We ran r2SCAN on LaAuZnAs2 (space group P3m1) and found that its enthalpy of formation is -0.82 eV per atom.
We ran LDA on YInGaAlN4 (space group Pm) and found that its enthalpy of formation is -1.06 eV per atom.
We ran LDA on rhombohedral NaLi2As (space group R3m) and found that its enthalpy of formation is -0.60 eV per atom.
We ran PET-OMAD-S (machine-learned potential) on tetragonal InAlS2 (space group I4/mcm) and found that its enthalpy of formation is -0.84 eV per atom.
We ran PBEsol on monoclinic CsRbSb2F8 (space group C2) and found that its enthalpy of formation is -2.53 eV per atom.
When trigonal SiGeSb (space group P-3m1) is calculated with PET-OMAD-S (machine-learned potential) (remark: doubtful: it relaxed to a cell whose proportions differ from the given one's by over 8%), the enthalpy of formation is 0.28 eV per atom.
We ran PET-OMAD-S+D3(BJ) (machine-learned potential) on orthorhombic BeZnSe2 (space group Pmc21) and found that its enthalpy of formation is -0.67 eV per atom.
We ran LDA on rhombohedral Sn3N4 (space group R-3m) and found that its enthalpy of formation is 0.04 eV per atom.
When rhombohedral CdSn2As2 (space group R-3m) is calculated with r2SCAN+rVV10, the enthalpy of formation is -0.10 eV per atom.
We ran r2SCAN on cubic YZrPtPd (space group F-43m) and found that its enthalpy of formation is -0.92 eV per atom.
We ran PBEsol on BaMgLi2V2O8 (space group P-3) and found that its enthalpy of formation is -2.67 eV per atom.
We ran PBEsol on monoclinic In2GeI4 (space group C2/m) and found that its enthalpy of formation is -0.54 eV per atom.
We ran revTPSS on ZnHfN2 (space group R-3m) and found that its enthalpy of formation is -0.94 eV per atom.
When triclinic CuNbVO6 (space group P1) is calculated with RPA@r2SCAN (remark: doubtful: it includes the strain energy of another functional's geometry), the enthalpy of formation is -2.08 eV per atom.
When trigonal BaSrCa2O2Te2 (space group P3m1) is calculated with r2SCAN+D3(BJ), the enthalpy of formation is -2.31 eV per atom.
When tetragonal CsNaOsO4 (space group I-4) is calculated with PBEsol, the enthalpy of formation is -1.36 eV per atom.
We ran MACE-MPA-0 (machine-learned potential) on tetragonal LuScCu2O2Te2 (space group P4mm) and found that its enthalpy of formation is -1.81 eV per atom.
We ran HSE06 on orthorhombic W5Ag (space group Cmmm) (remark: doubtful: it includes the strain energy of another functional's geometry) and found that its enthalpy of formation is 0.53 eV per atom.
We ran r2SCAN on rhombohedral BAl4AsSb4 (space group R3m) and found that its enthalpy of formation is 0.01 eV per atom.
When RbBa2O6At (space group R-3) is calculated with r2SCAN, the enthalpy of formation is -1.79 eV per atom.
When cubic Ca6InGaO2 (space group Fm-3m) is calculated with SOGGA11, the enthalpy of formation is -1.18 eV per atom.
When tetragonal AgCuCdSiSe4 (space group I-4) is calculated with PET-OMat-S (machine-learned potential), the enthalpy of formation is -0.37 eV per atom.
When orthorhombic RbKPdBr4 (space group Pmmm) is calculated with PBEsol, the enthalpy of formation is -1.29 eV per atom.
When SrCaMgBiSb (space group Cmc21) is calculated with LDA (remark: doubtful: it includes the strain energy of another functional's geometry), the enthalpy of formation is -0.96 eV per atom.
When hexagonal Mg2NiAl3 (space group P63/mmc) is calculated with HSE06 (remark: doubtful: it includes the strain energy of another functional's geometry), the enthalpy of formation is -0.26 eV per atom.
We ran HSE06 on TiNbCu2 (space group P4/mmm) (remark: doubtful: it includes the strain energy of another functional's geometry) and found that its enthalpy of formation is 0.11 eV per atom.
We ran PET-OMAD-S (machine-learned potential) on rhombohedral CaYIrRh3 (space group R3m) and found that its enthalpy of formation is -0.58 eV per atom.
We ran PET-MAD-S 1.6+D3(BJ) (machine-learned potential) on rhombohedral Zn7S2Se3Te2 (space group R3m) and found that its enthalpy of formation is -0.79 eV per atom.
We ran PBEsol on orthorhombic In3AlSb3As (space group Pmm2) and found that its enthalpy of formation is -0.11 eV per atom.
When BaCaCdP2 (space group Cmc21) is calculated with LDA (remark: doubtful: it includes the strain energy of another functional's geometry), the enthalpy of formation is -1.00 eV per atom.
When NaSrAlH6 (space group F-43m) is calculated with LDA (remark: doubtful: it includes the strain energy of another functional's geometry), the enthalpy of formation is -0.42 eV per atom.
When orthorhombic CsRbPb2I6 (space group Pmn21) is calculated with PBEsol+D3 (remark: doubtful: it includes the strain energy of another functional's geometry), the enthalpy of formation is -1.50 eV per atom.